Simulation summary

When titanium aluminum indium nitride (Ti2AlInN) [P2/m] (1 + 1 superlattice) is calculated with PBEsol, the mean density of states in a window of roughly ±0.4 eV centred on E_F is 0.521 states/eV per atom.
We ran PBEsol on ZnSnGePBi [P1] and found that its volume is 24.3 Å³ per atom.